intermetallic Sr3Ir in Cmcm
functional: r2SCAN
rms Fermi velocity: 3.89 10⁵ m/s
ω_p (E ∥ a): 2.92 eV
Drude plasma frequency for E ∥ b: 2.62 eV
plasma frequency along the c axis: 2.11 eV

TiV2O6 (titanium vanadium oxide) in Cm
functional: Boltzmann equation in the hybrid HSE06
coherence fraction κ_C/κ_L at 300 K (HSE06, BTE): 6.35 %
HSE06-BTE average phonon linewidth normalized by frequency at 300 K: 2.82 %

SbO(AsO4) in P212121
functional: r2SCAN
shear modulus μ: 46 GPa
modulus of elasticity in tension: 112 GPa

Zn2SnGeP4 in I-4
functional: r2SCANh
ion-clamped dielectric constant: 9.75
frequency of the lowest Γ-point optical mode: 95 cm⁻¹
highest optical phonon frequency for q → 0 including the nonanalytic term: 391 cm⁻¹

LaF3 in P63/mmc
functional: HSE06+D3
computed bandgap: 9.51 eV
experiment: LaF3 (P-3c1): band gap 10.0 eV (approximate)

Ga2TeSe2 in Cc
functional: r2SCAN
bulk modulus B_0: 34 GPa

Ti2AlN MAX phase
functional: r2SCAN, for the best-conducting or the mean polarisation
remark: above a zero of ε1 at 0.78 eV that is too damped to count
energy of the lowest-lying plasmon mode for the most conducting or the mean polarization: 15.34 eV

CaAg2S2 (calcium silver sulfide) in P-3m1
functional: r2SCAN+rVV10
mean atomic volume: 20.4 Å3/atom

Ge3TeSe2 in P3m1
functional: optB86b-vdW
net spin moment: 0.00 μB per atom

La4SnTe3 (lanthanum tin telluride) in Cmmm
functional: r2SCAN
plasma frequency anisotropy ω_p,mid/ω_p,max along the principal axes: 0.99
integrated solar absorptance A_sol of an optically flat surface: 63 %
T_vis (daylight, 10 nm thick film): 49 %
negative of the ratio of the real to the imaginary part of the permittivity at 633 nm: 0.00
reflectance (633 nm): 33 %
polarised reflectance contrast ΔR at 633 nm: 2 points

CuAl5Te8 (copper aluminum telluride) in P-42m
functional: HSE06
computed direct gap E_g^dir: 1.75 eV

intermetallic BaAgGa6 in P4/mmm
functional: r2SCAN
line resistivity at 8 nm linewidth and 300 K (square cross-section, r2SCAN): 38.5 uOhm cm

HgCd2O3 (mercury cadmium oxide) in C2/m, (11-2) surface
functional: r2SCAN
ionization potential (IP): 5.18 eV

HfTi4Te10 (hafnium titanium telluride) in P-3m1
functional: r2SCAN+rVV10
formation energy per atom: -0.85 eV atom⁻¹

(110)-oriented intermetallic RhZn4 surface in I4/m
functional: r2SCAN
surface energy γ: 1.17 J m-2

La2InO2 (lanthanum indium oxide) in I4/mmm, (001) surface
functional: r2SCAN
remark: may be polar
surface energy γ: 0.93 J m-2